Calculations on Nb2BiTaLi4O12 (R3) with GGA-PBEsol yield a direction-averaged hole mass mh (harmonic mean) of 2.461 m_0, a Voigt–Reuss–Hill shear modulus of 77.73 GPa, a Young's modulus E in the Hill approximation of 191.3 GPa, a c11 of 208.9 GPa, a c12 of 55.61 GPa and a c13 of 74.95 GPa.
With GGA-PBE, we obtain for LuLaO3 (P21/m) (remark: doubtful) a direction-averaged hole mass mh (harmonic mean) of 3.797 m_0.
Calculations on TaAlPb2O6 (Fm-3m) with r²SCAN yield a direction-averaged hole mass mh (harmonic mean) of 0.465 m_0, a Voigt–Reuss–Hill shear modulus of 100.6 GPa, a Young's modulus E in the Hill approximation of 256.9 GPa, a c11 of 296.5 GPa, a c12 of 139.4 GPa and a c44 of 118.7 GPa.
With LDA, we obtain for Ca2SbCl (P3m1) (remark: doubtful) a direction-averaged hole mass mh (harmonic mean) of 0.790 m_0.
Calculations on GeBiSbTe4 (R3m) with MS2 yield a direction-averaged hole mass mh (harmonic mean) of 0.144 m_0.
With GGA-PBEsol, we obtain for Sn2GeSiO8 (P-1) a direction-averaged hole mass mh (harmonic mean) of 1.419 m_0, a Voigt–Reuss–Hill shear modulus of 117.8 GPa, a Young's modulus E in the Hill approximation of 298.4 GPa, a highest Γ-point phonon frequency of the simulation cell of 793.8 cm^-1 and a ΔH_mix relative to Ge3SiO8 (C2/m) and Sn3SiO8 (C2/m) of 12.12 meV per atom.
With r2SCAN+rVV10, we obtain for BiSbSe2Te (R3m) a direction-averaged hole mass mh (harmonic mean) of 0.305 m_0.
Calculations on a nanosheet of ordered SnS0.5Se0.5 (Amm2) (1L nanosheet) with LDA yield a direction-averaged hole mass mh (harmonic mean) of 0.134 m_0.
With r²SCAN, we obtain for HfZr3O8 (I-42m) (remark: doubtful) a direction-averaged hole mass mh (harmonic mean) of 1.562 m_0.
Calculations on BaSrZrTiO6 (F-43m) with r²SCAN (remark: doubtful) yield a direction-averaged hole mass mh (harmonic mean) of 1.243 m_0.
Calculations on Zn5CdTe2SSe3 (Cm) with LDA yield a direction-averaged hole mass mh (harmonic mean) of 0.221 m_0 and a ΔH_mix relative to CdZn5S3Se3 (Cm) and CdZn5Te3Se3 (Cm) of 6.184 meV per atom.
With r2SCAN+D3(BJ), we obtain for a nanosheet of ZnSnSe2 (R3m) (2 ML) a direction-averaged hole mass mh (harmonic mean) of 0.255 m_0.
With r2SCAN+D3(BJ), we obtain for a nanosheet of TiZrHfS6 (R3) (1L nanosheet) a direction-averaged hole mass mh (harmonic mean) of 0.241 m_0.
With r²SCAN, we obtain for SnTi3Mg2O10 (Cm) (remark: doubtful) a direction-averaged hole mass mh (harmonic mean) of 1.191 m_0.
With GLLB-SC, we obtain for portlandite CaH2O2 a direction-averaged hole mass mh (harmonic mean) of 1.681 m_0.
Calculations on ordered Zn0.5Cd0.5In2O4 (F-43m) with mBJ (remark: doubtful) yield a direction-averaged hole mass mh (harmonic mean) of 3.220 m_0.
With PW91, we obtain for Ca4SbAsSe (P3m1) (remark: doubtful) a direction-averaged hole mass mh (harmonic mean) of 4.386 m_0.
With PBE+D3(BJ), we obtain for Sb2Se3 (Pnma) a direction-averaged hole mass mh (harmonic mean) of 0.415 m_0.
With LDA, we obtain for ordered Mg0.6Zn0.4O (C2/m) (remark: doubtful) a direction-averaged hole mass mh (harmonic mean) of 1.440 m_0.
With LAK, we obtain for Cs3KP2O6F2 (Pmn21) (remark: doubtful) a direction-averaged hole mass mh (harmonic mean) of 6.124 m_0.
Calculations on a nanosheet of Sn2ZrS6 with r²SCAN yield a direction-averaged hole mass mh (harmonic mean) of 0.411 m_0.
Calculations on Sb2NbVO10 (Pm) with GGA-PBE (remark: doubtful) yield a direction-averaged hole mass mh (harmonic mean) of 7.200 m_0.
With PW91, we obtain for Cu6AgKO4 (R-3m) (remark: doubtful) a direction-averaged hole mass mh (harmonic mean) of 0.787 m_0.
With GGA-PBEsol, we obtain for Hf2InYO7 (C2) a direction-averaged hole mass mh (harmonic mean) of 2.776 m_0 and a highest Γ-point phonon frequency of the simulation cell of 865.3 cm^-1.